First-principles data

| formula | case | theory | remark | isotropic ²⁹Si hyperfine coupling a [MHz] | axial ²⁹Si hyperfine coupling b (A∥ = a + 2b) [MHz] |
|---|---|---|---|---|---|
| 4H-SiC | pair made of a C monovacancy and a substitutional P impurity at the Si site (V_C–P_Si), 4H polytype, charge 0, spin 1/2, on the quasi-cubic site of C and the quasi-cubic site of Si, about Cs symmetry, nucleus: Si with 3 C at 1.89 Å, with the most spin | HSE06 hybrid DFT | the isotropic part lacks core polarization | -447 | -49.4 |
| c-Si | pair made of Zn at a substitutional site and Ge at a substitutional site (Zn_Si–Ge_Si), charge 0, spin 1, about Cs symmetry, nucleus: Si with 1 Zn at 2.33 Å and 3 Si at 2.34 Å, 3.98 Å from the atom with the most spin | DD-PBE0 on HSE06 geometries | the ground state is unsure; rough, as it's sensitive to the k-mesh; the isotropic part lacks core polarization | 7.98 | 0.69 |
| hafnon (HfSiO4) | substitutional Al impurity at the Si site (Al_Si), charge 0, spin 1/2, about Cs symmetry, nucleus: Si with 4 O at 1.62 to 1.63 Å, 3.29 Å from the atom with the most spin | DD-PBE0 on HSE06 geometries | a lower, rearranged state exists; the isotropic part lacks core polarization | 1.47 | -0.34 |
| β-Si3N4 | substitutional Ti impurity at the Si site (Ti_Si), charge -2, spin 1, about Cs symmetry, nucleus: Si with 4 N at 1.65 to 1.77 Å, 2.82 Å from the atom with the most spin | PBEsol on HSE06 geometries | the isotropic part lacks core polarization | -10.9 | -0.65 |